| Compound | Symmetry | Method | Result |
|---|---|---|---|
| Sm3OsO7 | Cmcm | DFT-r2SCAN | electrons per atom (filled shells, Sm 5d) 1.2; band centre from the valence band top (filled shells, Sm 5d) -3.40 eV; electrons per atom (filled shells, Os 5d) 5.3; band centre from the valence band top (filled shells, Os 5d) -4.27 eV; electrons per atom (filled shells, O 2p) 4.9; band centre from the valence band top (filled shells, O 2p) -3.11 eV |
| MgPtZn2 | I4/mmm | DFT-r2SCAN | electrons per atom (filled shells, Pt 5d) 9.4; band centre from the Fermi level (filled shells, Pt 5d) -3.63 eV; electrons per atom (filled shells, Zn 3d) 10; band centre from the Fermi level (filled shells, Zn 3d) -7.71 eV |
| NbZn2 | P63/mmc | DFT-r2SCAN | electrons per atom (filled shells, Nb 4d) 4.8; band centre from the Fermi level (filled shells, Nb 4d) -1.35 eV; electrons per atom (filled shells, Zn 3d) 9.9; band centre from the Fermi level (filled shells, Zn 3d) -7.26 eV |
| Sr2RuIrIn4 | Amm2 | DFT-r2SCAN | electrons per atom (filled shells, Ru 4d) 7.7; band centre from the Fermi level (filled shells, Ru 4d) -1.42 eV; electrons per atom (filled shells, Ir 5d) 8.4; band centre from the Fermi level (filled shells, Ir 5d) -2.09 eV; electrons per atom (filled shells, In 5s) 1.2; band centre from the Fermi level (filled shells, In 5s) -5.61 eV |
| LaIrSn | Pnma | DFT-r2SCAN | electrons per atom (filled shells, La 5d) 2.2; band centre from the Fermi level (filled shells, La 5d) -2.65 eV; electrons per atom (filled shells, La 4f) 0.2; band centre from the Fermi level (filled shells, La 4f) -1.88 eV; electrons per atom (filled shells, Ir 5d) 8.1; band centre from the Fermi level (filled shells, Ir 5d) -2.51 eV |
| EuNi2Ge2 | I4/mmm | DFT-r2SCAN | electrons per atom (filled shells, Ge 4s) 1.4; band centre from the Fermi level (filled shells, Ge 4s) -9.10 eV; electrons per atom (filled shells, Ge 4p) 3.0; band centre from the Fermi level (filled shells, Ge 4p) -3.25 eV |
| Bi2NpO6 | Pnnm | r²SCAN+U | electrons per atom (filled shells, Np 5f) 3.6; band centre from the valence band top (filled shells, Np 5f) -1.66 eV; electrons per atom (filled shells, O 2p) 4.7; band centre from the valence band top (filled shells, O 2p) -2.57 eV |
| CuCoGaO4 | Imma | r²SCAN+U | electrons per atom (filled shells, Cu 3d) 9.0; band centre from the valence band top (filled shells, Cu 3d) -5.04 eV; electrons per atom (filled shells, Co 3d) 7.1; band centre from the valence band top (filled shells, Co 3d) -2.86 eV; electrons per atom (filled shells, Ga 4s) 0.5; band centre from the valence band top (filled shells, Ga 4s) -6.30 eV |
| NbRh2Al3 | P4/mmm | DFT-r2SCAN | electrons per atom (filled shells, Nb 4d) 4.4; band centre from the Fermi level (filled shells, Nb 4d) -2.31 eV; electrons per atom (filled shells, Rh 4d) 8.5; band centre from the Fermi level (filled shells, Rh 4d) -3.51 eV; electrons per atom (filled shells, Al 3p) 2.1; band centre from the Fermi level (filled shells, Al 3p) -4.29 eV |
| Cr2Pd9In | P4/mmm | DFT-r2SCAN | electrons per atom (filled shells, Cr 3d) 4.8; band centre from the Fermi level (filled shells, Cr 3d) -1.80 eV; electrons per atom (filled shells, Pd 4d) 9.3; band centre from the Fermi level (filled shells, Pd 4d) -2.71 eV; electrons per atom (filled shells, In 5s) 1.1; band centre from the Fermi level (filled shells, In 5s) -5.99 eV |
| Rb3Mg2PuCl9 | P-3m1 | r²SCAN+U | electrons per atom (filled shells, Cl 3p) 5.7; band centre from the valence band top (filled shells, Cl 3p) -5.92 eV |
| CeCrPO | P4/nmm | DFT-r2SCAN | electrons per atom (filled shells, Ce 5d) 1.6; band centre from the Fermi level (filled shells, Ce 5d) -4.53 eV; electrons per atom (filled shells, Ce 4f) 1.1; band centre from the Fermi level (filled shells, Ce 4f) -1.26 eV; electrons per atom (filled shells, Cr 3d) 5.0; band centre from the Fermi level (filled shells, Cr 3d) -2.18 eV |